DFT results

compound  space group  case  functional  remark  result
BaSr2Ca3  P4/mmm  -2% biaxial strain in the (100) plane  HSE06  -  cell volume per atom 52.1 Å3/atom
KMnVF$_{6}$  P312, trigonal  -3% equibiaxial strain in (0001)  HLE16  -  net spin moment 0.78 μB/atom
C$_{8}$H$_{9}$NSe  P$\bar{1}$, triclinic  -  HSE06+D3  -  crystal density 1.623 g/cm³; mean nearest-neighbor separation 1.150 Å; lattice constant a 6.225 Å; b-axis length 7.903 Å; lattice parameter c 8.634 Å; avg. 1NN shell distance (Se site) 1.804 Å
Ca$_{2}$Ag  Pnma, orthorhombic  -  PBEsol  -  enthalpy of formation -0.20 eV/atom
Ti3V2Mn3  Immm  -  PBEsol  -  calculated bandgap 0.00 eV
PdNi$_{2}$Si$_{2}$  I4/mmm, tetragonal  2 GPa  r2SCAN  -  589 nm reflectivity 58.85 %; RI at 589 nm 2.952; 589 nm extinction coefficient 3.616; RI at 193 nm 1.696; 193 nm extinction coefficient 1.990
La$_{4}$Y$_{2}$Si$_{3}$Se$_{3}$  C2/m, monoclinic  -  vdW-DF3-opt1  -  density of states within about 0.4 eV of the Fermi energy 0.418 states/eV per atom
RuPtP  F$\bar{4}$3m, cubic  +1% equibiaxial strain in (110)  MGGAC  -  density of states within about 0.2 eV of the Fermi energy 0.329 states/eV per atom; Fermi-surface average of v$_{F}$ 8.718 10⁵ m/s
GaAsO$_{3}$  R3m, rhombohedral  -  HSE06  -  cell volume per atom 12.5 Å3/atom
Mg2AsN3  Cmc21  +2.25% shear strain between [100] and [001]  PBEsol  -  strong-absorption onset (α = 10 μm⁻¹) 3.951 eV; 589 nm reflectivity 16.70 %; RI at 589 nm 2.382; 589 nm extinction coefficient 0.000; RI at 193 nm 2.195; 193 nm extinction coefficient 1.349
Cd2MgSSe2  P-3m1  -  PBEsol  -  enthalpy of formation -0.74 eV/atom
GeIn$_{4}$STe$_{6}$  P$\bar{3}$m1, trigonal  -1% equibiaxial strain in (0001)  r2SCAN+rVV10  -  lattice constant a 4.144 Å; lattice parameter c 23.54 Å; crystal density 6.307 g/cm³; mean nearest-neighbor separation 2.872 Å; minimum first-shell coordination distance d$_{min}$ of Ge 2.935 Å; longest center-to-vertex distance in the Ge coordination polyhedron 2.935 Å
CdZnTe$_{2}$  R3m, rhombohedral  -3% equibiaxial strain in (0001)  r2SCAN  -  E(ε) − E(0) 16.09 meV atom⁻¹; average of the two in-plane principal stresses (tension taken as positive) -2.716 GPa
CaSnTi$_{2}$O$_{6}$  P4mm, tetragonal  -  r2SCAN+rVV10  doubtful  reciprocal of the direction-averaged inverse hole effective mass 0.669 mₑ
thortveitite-type In$_{2}$Si$_{2}$O$_{7}$  -  uniaxial strain ∥ [001]: +1.6%  r2SCAN  -  conduction-band effective mass 0.38 mₑ
COS  R3m, rhombohedral  -  rev-vdW-DF2  -  reciprocal of the direction-averaged inverse hole effective mass 3.679 mₑ